Computed values

Task: estimate the HSE06 on r2SCAN+rVV10 geometries result for a substrate-free HfO₂ film 8 cation layers thick, cut parallel to the (110) plane of the tetragonal P42/nmc crystal (indexed in a 3.6 × 3.6 × 5.2 Å basis, double-sided H₂O adsorption, 2 per side per 26 Å² cell) (remark: not checked against measurements; the bare film is only metastable; it may have no barrier to the lower form; sensitive to the arrangement of H; only metastable).
Answer: Δ(E_vac − E_VBM) relative to the bare film (bulk VBM, mean of the two faces) -2.25 eV

Task: estimate the HSE06 on r2SCAN+rVV10 geometries result for a free-standing (100) slab of polar orthorhombic (Pca21) ZrO₂ with 6 cation layers (polar axis [001], H₂O-covered surfaces (3 H₂O/26 Å² each)) (remark: not checked against measurements; the bare film is only metastable; some molecules are loosely bound and turn easily; sensitive to the arrangement of H).
Answer: Δ(E_vac − E_VBM) relative to the bare film (bulk VBM, mean of the two faces) -1.21 eV

Q: What does one-shot HSE06 on r2SCAN+rVV10 orbitals and geometries give for an unsupported 8-cation-layer Hf₀.₅Zr₀.₅O₂ (110) slab cleaved from the monoclinic P21/c phase (alternating Hf/Zr layers, coverage of 3 HCl per 38 Å² surface cell on each side) (remark: not checked against measurements; sensitive to the arrangement of H)?
A: The Δ(E_vac − E_VBM) relative to the bare film (bulk VBM, mean of the two faces) is 2.70 eV.